DFT-PBEsol run on α-cristobalite SiO2(101) with 4.9 single silanols per nm², band of the Si-O stretch of O bonded to Hf and Si (mixed with the Hf-O stretch of O bonded to Hf and Si; one mode per cell) at the reacting site before the step Hf-O-H* + Zr(NMe2)4 → Hf-O-Zr(NMe2)3* + HNMe2 (earlier: HfCl4 binds at O-H and loses Cl as HCl, then H2O replaces the grafted group's Cl with OH, releasing HCl (three times)), 1.6 nm² cell (remark: not checked against measurements; rough, from few k-points) finished: per-cell infrared absorption intensity summed over x and y in the surface plane = 34 km/mol
DFT-PBEsol run on bare Cu(110), band of the symmetric C-H stretch of CH3 bonded to Si (3 modes per cell) at the reacting site after the step SiMe3(NMe2) → SiMe3* + NMe2*, 1.1 nm² cell (remark: not checked against measurements; the product may have lower forms) finished: per-cell infrared absorption intensity for light polarized normal to the surface = 9.1 km/mol